| Compound | Symmetry | Method | Remark | ω_max(Γ) [cm^-1] |
|---|---|---|---|---|
| CoCu2Ga2PtZr2 | P-4m2 | MACE-MPA-0 (machine-learned potential) | doubtful: it relaxed to a cell whose proportions differ from the given one's by over 8%; without LO-TO splitting | 215 |